Computed values

With r2SCAN meta-GGA, we obtain for the LaFeCN (100) surface (P4/nmm) (5.4 Å thick) a density of states N(E) averaged over approximately E_F ± 0.2 eV of 0.341 states/eV per atom, a degree of spin polarisation around E_F of 16.47 % and a largest local magnetic moment (spin contribution) of 2.581 Bohr magnetons. Calculations on the Y₃PtIn₃Sn₂ (10-10) surface (P-62m) (6.5 Å thick) with r2SCAN+D3(BJ)-ATM yield a density of states N(E) averaged over approximately E_F ± 0.2 eV of 0.421 states/eV per atom. Calculations on the (001) surface of HfTi5Ga6 (Immm) (11.9 Å film) with DFT (PBEsol) yield a density of states N(E) averaged over approximately E_F ± 0.2 eV of 0.803 states/eV per atom. Calculations on the Pt₃Ag₇ (110) surface (Pmm2) (6.9 Å thick) with HSE06 hybrid DFT yield a density of states N(E) averaged over approximately E_F ± 0.2 eV of 0.382 states/eV per atom. Calculations on the (110) surface of Ag3Cu2 (I4/mmm) (4.0 Å film) with r2SCAN meta-GGA (remark: doubtful) yield a density of states N(E) averaged over approximately E_F ± 0.2 eV of 0.266 states/eV per atom. With DFT-LDA, we obtain for RhNiP (P4/nmm) a density of states N(E) averaged over approximately E_F ± 0.2 eV of 0.137 states/eV per atom. Calculations on a (100) surface slab of Mn₂ZrGe₂ (thickness: approx. 8 Å, indexing: ordered cell, substitution: Ni for outermost Mn) with AM05 yield a density of states N(E) averaged over approximately E_F ± 0.2 eV of 0.996 states/eV per atom, a degree of spin polarisation around E_F of -0.82 % and a largest local magnetic moment (spin contribution) of 1.972 Bohr magnetons. With DFT-LDA, we obtain for the Pt₄Ag (101) surface (I4/m) (9.9 Å thick) a density of states N(E) averaged over approximately E_F ± 0.2 eV of 1.505 states/eV per atom. With HSE06 hybrid DFT, we obtain for PdCuAl₂ (Fm-3m) a density of states N(E) averaged over approximately E_F ± 0.2 eV of 0.172 states/eV per atom and a Fermi velocity averaged over the Fermi surface of 14.20 10⁵ m/s. Calculations on the Sc₂ZrN₃ (10-10) surface (P-3m1) (8.3 Å thick) with DFT (PBEsol) yield a density of states N(E) averaged over approximately E_F ± 0.2 eV of 0.328 states/eV per atom. With HSE06 hybrid DFT, we obtain for the Mg₃YZn₃ (0001) surface (P6₃/m) (11.4 Å thick) a density of states N(E) averaged over approximately E_F ± 0.2 eV of 0.471 states/eV per atom. Calculations on a (100) surface slab of Ti₂WB₂ (thickness: approx. 9 Å, indexing: ordered cell, substitution: Zr for outermost Ti) with optB86b-vdW yield a density of states N(E) averaged over approximately E_F ± 0.2 eV of 0.626 states/eV per atom. With DFT (PBEsol), we obtain for the TiTa (100) surface (Cmmm) (9.3 Å thick) a density of states N(E) averaged over approximately E_F ± 0.2 eV of 1.762 states/eV per atom. With HSE03, we obtain for the WPt₂ (001) surface (Cmcm) (6.8 Å thick) a density of states N(E) averaged over approximately E_F ± 0.2 eV of 0.464 states/eV per atom. Calculations on the CaNiPN (100) surface (P4/nmm) (5.4 Å thick) with DFT (PBEsol) yield a density of states N(E) averaged over approximately E_F ± 0.2 eV of 0.329 states/eV per atom. With DFT (PBEsol), we obtain for CrMn₂Ni (P4/mmm) (remark: doubtful) a density of states N(E) averaged over approximately E_F ± 0.2 eV of 0.902 states/eV per atom, a Fermi velocity averaged over the Fermi surface of 2.077 10⁵ m/s, a degree of spin polarisation around E_F of -50.37 %, a polycrystalline shear modulus in the Voigt-Reuss-Hill approximation of 79.18 GPa, an isotropic Young's modulus in the Voigt–Reuss–Hill (VRH) scheme of 206.6 GPa and an elastic modulus C11 of 227.5 GPa. With r2SCAN+rVV10, we obtain for the CaNiCN (100) surface (P4/nmm) (8.6 Å thick) a density of states N(E) averaged over approximately E_F ± 0.2 eV of 0.428 states/eV per atom. Calculations on Mg₃Y₃CuSi₂ (P-62m) with HSE06 hybrid DFT yield a density of states N(E) averaged over approximately E_F ± 0.2 eV of 0.190 states/eV per atom. Calculations on YTiIr₂Al (I-4m2) with SOGGA yield a density of states N(E) averaged over approximately E_F ± 0.2 eV of 0.738 states/eV per atom. With DFT (PBEsol), we obtain for the epsilon-TaN (10-10) surface (P-62m) (12.0 Å thick) a density of states N(E) averaged over approximately E_F ± 0.2 eV of 0.343 states/eV per atom. With r2SCAN+SOC, we obtain for BaLa₃ (P4/mmm) a density of states N(E) averaged over approximately E_F ± 0.2 eV of 1.547 states/eV per atom and a Fermi velocity averaged over the Fermi surface of 2.863 10⁵ m/s. With rev-vdW-DF2, we obtain for a two-dimensional (2D) nanosheet of TiVSnS₆ (R3) (thickness 1 layer) a density of states N(E) averaged over approximately E_F ± 0.2 eV of 0.304 states/eV per atom. With HSE06 hybrid DFT, we obtain for LaVNiP₂ (I-4m2) a density of states N(E) averaged over approximately E_F ± 0.2 eV of 0.207 states/eV per atom, a degree of spin polarisation around E_F of 82.72 % and a largest local magnetic moment (spin contribution) of 1.798 Bohr magnetons. With DFT (PBEsol), we obtain for a (001) film of Ba3Pd3Cu (about 15 Å thick (on the ordered crystal's own axes)) a density of states N(E) averaged over approximately E_F ± 0.2 eV of 0.344 states/eV per atom. With r2SCAN+rVV10, we obtain for the (001) surface of PtPd2Cu (Cmcm) (7.6 Å film) (remark: doubtful) a density of states N(E) averaged over approximately E_F ± 0.2 eV of 1.391 states/eV per atom. With HSE12s, we obtain for TiNi₄Al₅ (P4/mmm) a density of states N(E) averaged over approximately E_F ± 0.2 eV of 0.353 states/eV per atom. Calculations on Ti₃Pd₄ (I4/mmm) with HSE06 hybrid DFT yield a density of states N(E) averaged over approximately E_F ± 0.2 eV of 0.604 states/eV per atom. With r2SCAN+rVV10, we obtain for the VCo₂NiSi₅ (11-20) surface (P3m1) (3.8 Å thick) a density of states N(E) averaged over approximately E_F ± 0.2 eV of 0.614 states/eV per atom. With HSE06 hybrid DFT, we obtain for the TiAl₂ (10-10) surface (P6₃/mmc) (8.8 Å thick) a density of states N(E) averaged over approximately E_F ± 0.2 eV of 0.386 states/eV per atom. Calculations on the (101) surface of Y5RuCu4 (P4/mmm) (10.0 Å film) with BEEF-vdW (remark: doubtful) yield a density of states N(E) averaged over approximately E_F ± 0.2 eV of 0.837 states/eV per atom. With r2SCAN meta-GGA, we obtain for a (001) surface slab of ScHfAg (~12 Å thick ({001} of the parent tetragonal lattice), outermost Sc replaced by Y) a density of states N(E) averaged over approximately E_F ± 0.2 eV of 1.311 states/eV per atom. Calculations on MgSc₄Zr (P4/mmm) with rVV10 yield a density of states N(E) averaged over approximately E_F ± 0.2 eV of 1.530 states/eV per atom.